Formula; Space group; Case; Method; Remark; Result
MgO; -; Mg-site B paired with Mg-site Li, charge 0, Cs symmetry, local vibrational mode: the 4th highest of 4; DFT (r2SCAN); -; "kinetic energy distribution (KED) fraction for the B atom in the defect 0.56; mode kinetic energy fraction on O at 1.43 Å from the defect's B 0.10; KE(O)/KE(mode) for O at 1.40 Å from defect B (higher ratio of 2 such atoms) 0.07; mode kinetic energy fraction on O at 1.40 Å from the defect B atom (lower value of 2 such neighbors) 0.07; angle between ⟨111⟩ and the displacement of the defect B atom 1 °"
amorphous phase of InGaZnO4; -; reaction Zn-O + H2S → Zn-SH + H-O of one molecule with one Zn-O bond, at one 1.92 Å bond picked as typical, with the attacked Zn bonded to 4 O, and the leaving O to 1 Ga, 1 Zn and 1 In at angles of 110° and 113° to the bond, with the molecule beside it, before it reacts; r2SCAN+rVV10; "a learned potential made the glass; other bonds change too"; "distance between the attacked Zn and the leaving O 2.00 angstrom; separation between the Zn under attack and the incoming molecule's S 2.22 angstrom; distance between the S of the molecule and the transferred H 1.34 angstrom; distance of the transferred hydrogen atom from the leaving oxygen atom 2.61 angstrom"
amorphous Ga-Zn oxide (Ga:Zn = 5:1); -; "Ga atom (bonded to 4 O; 3.34 Å from the defect) at an O vacancy holding two H (charge +2; as one H on metal and a hydroxyl; the missing O was bonded to 3 Ga; nearest metals Ga at 1.8 Å, Ga at 1.8 Å, Ga at 2.5 Å, Ga at 3.3 Å and Ga at 3.4 Å)"; LAK on r2SCAN geometries; "such values missed their lab check; a learned potential made the glass"; C_Q(⁷¹Ga) 25.8 MHz
GaN(0001) with three NH2 and one NH3 per four outermost Ga atoms, one on each; -; "O atom (in CHO2, which has no bond to the surface; bonded to C; accepting 2 H bonds from N; one of 2 alike) of reacted HCOOH (split into CHO2 (with no bond to the surface) and H (on N)), coverage 0.95 × 10¹⁴ cm⁻²"; HSE06 ΔSCF on r2SCAN+rVV10 geometries; "its lab check passed, but had no case like this; the slab has an unscreened polarization field; the slab's own field lowers the top's lines by roughly 0.2 eV against the substrate's; other products may be lower"; O 1s core ionization energy (relative to the vacuum level of the surface with no adsorbate, calibrated using one experimental peak) 534.74 eV
Sn at the coincidence interface of Cu(111) with two sheets of 2H-MoS2; -; one solute atom per 1.04 nm², matched at 19:12 surface cells, rotated by 6.6°, MoS2 strained by -0.2% and -0.2%; rev-vdW-DF2; "the same calculation in r2SCAN missed its lab check; an idealized interface, with no sites tried inside the MoS2; includes a transfer of charge that parted faces wouldn't have"; ΔW_sep per solute atom (Rice-Wang), solute on the MoS2 fracture surface, negative for embrittlement 1.74 eV
Zr; P63/mmc, no. 194; Zn solute; DFT (r2SCAN); "this method missed its lab check; this route is in doubt"; equilibrium activation energy for diffusion by the interstitial mechanism, relative to its most stable site 2.07 eV
amorphous phase of CaMgSi2O6; -; reaction Ca-O + NH3 → Ca-NH2 + H-O of one molecule with one Ca-O bond, at one typical 2.41 Å bond of the attacked CaO7 unit, leaving-group O attached to 1 Si and 3 Ca, its other bonds at 98°, 101° and 161° to this one; PBE0-D3(BJ) on r2SCAN+rVV10 geometries; "the same calculation in r2SCAN+rVV10 missed its lab check on reaction energies; a learned potential made the glass; other bonds change too; the search is unsure in glasses with a metal; the attacked bond doesn't fully break; includes a lasting rearrangement of the glass"; net reaction energy E_rxn (reference: molecule in vacuum and empty glass matrix, negative values favorable) 1.40 eV
monoclinic HfO2; -; Hf-site Ba paired with Hf-site Nb, charge 0, spin 1/2, about C1 symmetry, nucleus: Hf with 7 O at 1.97 to 2.46 Å, 2.26 Å from the atom with the most spin; r2SCAN on HSE06 geometries; "this charge is never the stable one; the isotropic part lacks core polarization"; "A_iso(¹⁷⁷Hf) -19.9 MHz; dipolar ¹⁷⁷Hf hyperfine coupling constant T (A∥ = a_iso + 2T) -0.54 MHz"